| compound | symmetry | case | functional | remark | result |
|---|---|---|---|---|---|
| α-alumina | R-3c | W_i center, M_tot = 1 μ_B at q = +1, M_tot = 0 μ_B at q = 0 | HSE06 hybrid DFT | such values missed their lab check | E_rel (q = +1, from the q = 0 geometry) 1.10 eV; S (q = +1, from the q = 0 geometry) 13; ħΩ (charge +1, +1/0 configuration coordinate) 77 meV; E_rel (q = 0, from the q = +1 geometry) 1.08 eV; S (q = 0, from the q = +1 geometry) 13; ħΩ (charge 0, +1/0 configuration coordinate) 76 meV |
| monoclinic HfO2 | P21/c | C on O's site next to La on Hf's site, on the O site with 4 Hf neighbours at a mean 2.20 Å, net spin 1 μB at charge 0 and 0 μB at charge -1 | r2SCAN meta-GGA | such values missed their lab check | E_rel (q = 0, from the q = -1 geometry) 1.08 eV; S (q = 0, from the q = -1 geometry) 29; ħΩ (charge 0, 0/-1 configuration coordinate) 31 meV; E_rel (q = -1, from the q = 0 geometry) 1.05 eV; S (q = -1, from the q = 0 geometry) 30; ħΩ (charge -1, 0/-1 configuration coordinate) 28 meV |
| InGaZnO4 (IGZO) | P2/m | N_O-Li_Zn pair, cation-ordered structure, O site coordinated by 2 Ga + 2 Zn, average distance 1.99 Å, total magnetic moment 1 μB for q = +3 and 2 μB for q = +2, metastable configuration for q = +2 | HISS | one charge is never the lowest (negative U); such values missed their lab check | E_rel (q = +3, from the q = +2 geometry) 1.65 eV; S (q = +3, from the q = +2 geometry) 57; ħΩ (charge +3, +3/+2 configuration coordinate) 26 meV; ħΩ (charge +2, +3/+2 configuration coordinate) 27 meV; emission linewidth at 0 K for hole capture by the +2 charge state 0.54 eV |
| 4H-silicon carbide | P63mc | Zn_Si center, hexagonal Si site, spin moment 3 μB in charge state +1 and 2 μB in charge state 0 | DD-r²SCAN | the spin is unsure; such values missed their lab check | E_rel (q = +1, from the q = 0 geometry) 0.31 eV; S (q = +1, from the q = 0 geometry) 5.9; ħΩ (charge +1, +1/0 configuration coordinate) 42 meV; E_rel (q = 0, from the q = +1 geometry) 0.34 eV; S (q = 0, from the q = +1 geometry) 6.2; ħΩ (charge 0, +1/0 configuration coordinate) 46 meV |
| rutile titanium dioxide | P42/mnm | Hg_Ti center, N↑ − N↓ equivalent to 0 μB at q = 0 and 1 μB at q = -1, higher-lying local minimum at q = 0 | r2SCAN meta-GGA | one charge is never the lowest (negative U); depends on the cell's size; such values missed their lab check | E_rel (q = 0, from the q = -1 geometry) 0.64 eV; S (q = 0, from the q = -1 geometry) 11; ħΩ (charge 0, 0/-1 configuration coordinate) 47 meV; E_rel (q = -1, from the q = 0 geometry) 0.83 eV; S (q = -1, from the q = 0 geometry) 15; ħΩ (charge -1, 0/-1 configuration coordinate) 47 meV |
| wurtzite AlN | P63mc | Pt on Al's site, net spin 1 μB at charge -2 and 0 μB at charge -3 | HISS | such values missed their lab check | E_rel (q = -2, from the q = -3 geometry) 1.09 eV; S (q = -2, from the q = -3 geometry) 65; ħΩ (charge -2, -2/-3 configuration coordinate) 14 meV; E_rel (q = -3, from the q = -2 geometry) 1.05 eV; S (q = -3, from the q = -2 geometry) 49; ħΩ (charge -3, -2/-3 configuration coordinate) 18 meV |
| c-silicon | - | Te_Si-Te_Si pair, M_tot = 1 μ_B at q = +1, M_tot = 0 μ_B at q = 0 | HSE06 hybrid DFT | depends on the cell's size; such values missed their lab check | E_rel (q = +1, from the q = 0 geometry) 0.02 eV; S (q = +1, from the q = 0 geometry) 1.1; ħΩ (charge +1, +1/0 configuration coordinate) 13 meV; E_rel (q = 0, from the q = +1 geometry) 0.01 eV; S (q = 0, from the q = +1 geometry) 1.1; ħΩ (charge 0, +1/0 configuration coordinate) 13 meV |
| zincite (zinc oxide) | - | Vac_Zn-N_O pair, N↑ − N↓ equivalent to 2 μB at q = +1 and 1 μB at q = 0, higher-lying local minimum at q = +1 | HISS | one charge is never the lowest (negative U); from an extrapolated curve; such values missed their lab check | E_rel (q = 0, from the q = +1 geometry) 1.69 eV; S (q = 0, from the q = +1 geometry) 44 |